First-principles data

Q: What does ΔSCF with r2SCAN give for the substitutional carbon complex occupying B(0,0), B(1,0), B(1,1), N(0,0), N(1,0) and N(2,1) in hexagonal boron nitride strained by (0, +1.4)%?
A: The triplet energy ET is 1.42 eV.